Calculated properties

Within r2SCAN ΔSCF, interstitial H next to interstitial H in BN (F-43m) (charge 0, atom: B with 2 H at 1.09 to 1.44 Å and 3 N at 1.54 Å, 1.1 Å from the defect) (remark: such values missed their lab check, which had only other elements) is found to have a B 1s BE shift vs. pristine crystal of -1.49 eV, an initial-state component of the boron 1s XPS chemical shift, referenced to the defect-free host of -1.17 eV and a final-state contribution to the B 1s core-level shift relative to the perfect crystal of -0.32 eV. The complex formed by Si-site B and an O vacancy in low quartz (SiO2) (charge +1, atom: B with 3 O at 1.35 to 1.37 Å, part of the defect) was studied in PBEsol ΔSCF on r2SCAN geometries (remark: such values missed their lab check, which had only other elements; an unsure alignment), where its B 1s core-level binding energy shift relative to substitutional B on the Si site in charge state -1 equals 2.02 eV.